Simulation summary

* bare (110) face of In0.5Ga0.5As, Cl atom (bonded to Ga of the surface) of reacted Si2Cl6 (split into Cl5Si2 (on As) and Cl (on Ga)), coverage 0.69 per nm²: r2SCAN+rVV10 (remark: the alloy is an ordered stand-in; other products may be lower) adsorbate–substrate bond distance d(Cl–Ga) 2.20 Å, z − z(top heavy atom of the adsorbate-free surface) 1.5 Å